1. W2CGe (R3m): r2SCAN+SOC mean atomic volume 13.2 A^3/atom
2. In2BN2P (Imm2): PET-OMat-S (machine-learned potential) K_0 121 GPa
3. ordered ScSe0.5S0.5 (R3m): optB88-vdW mean density of states in a window of roughly ±0.2 eV centred on E_F 0.238 states/eV per atom, avg. Fermi velocity v_F 2.624 10⁵ m/s
4. Ti3Zn2In (P4/mmm): r2SCAN meta-GGA calculated density 6.549 g/cm³, nearest-neighbor distance averaged over all atoms 2.767 angstrom, lattice parameter a 2.879 angstrom, unit cell dimension c 11.90 angstrom, average nearest-neighbor distance at the 12-coordinate In site 2.983 angstrom
5. CaCAs2 (R-3m): r2SCAN meta-GGA CBM effective mass 0.95 m₀
6. ordered CuScS0.5Te1.5 (C2), +0.5% (100) biaxial strain: r2SCANh+SOC computed direct band gap 1.078 eV, strain energy 0.353 meV per atom, average in-plane normal stress (+ tensile, − compressive) 0.470 GPa
7. Hf2WAg (P4/mmm): rev-vdW-DF2 ΔH_f -0.05 eV per atom
8. ordered Ta0.5Nb0.5 (Fd-3m): MACE-MPA-0 (machine-learned potential) ΔH_f 0.00 eV per atom
9. MoV2B6 (P6/mmm): rMGGAC (remark: doubtful: the run may have ended in a false, metastable or unconverged electronic or spin state) mean density of states in a window of roughly ±0.2 eV centred on E_F 0.505 states/eV per atom
10. RbAcSeTe (R3m), on the lattice of KAcSeTe: DFT (PBEsol) (remark: without LO-TO splitting) highest optical phonon frequency at Γ 134 cm^-1
11. RbLaAu2Br6 (R3), on the lattice of RbLaIn2Br6: GW (G0W0@HSE06) computed E_g 4.08 eV
12. HgZn3STe3 (P3m1): r2SCAN meta-GGA (remark: without LO-TO splitting) highest optical phonon frequency at Γ 304 cm^-1
13. Ti2Ru4RhAl3 (P4mm): r2SCAN+rVV10 mean density of states in a window of roughly ±0.2 eV centred on E_F 0.442 states/eV per atom
14. Sc2HfRu2 (P-3m1): MACE-MPA-0 (machine-learned potential) elastic tensor component C44 64.46 GPa, Hill-averaged Poisson ratio 0.335, polycrystalline longitudinal sound velocity 4.487 km/s, aggregate shear-wave velocity V_S 2.235 km/s, Debye temperature from elastic constants 276.3 K
15. CoNiCuAl3 (P3m1), +1.6% (11-20) biaxial strain: DFT (PBEsol) dimensionless electron–phonon coupling λ_el-ph 0.212, electron MFP at 300 K 16.54 nm
16. Hf3STe5 (P3m1): rVV10 lattice parameter a 3.948 angstrom, unit cell dimension c 19.93 angstrom, calculated density 7.442 g/cm³, nearest-neighbor distance averaged over all atoms 2.842 angstrom